First-principles data

[mBEEF] cubic Mg2Sc6O in #225: volume = 21.2 Å³/atom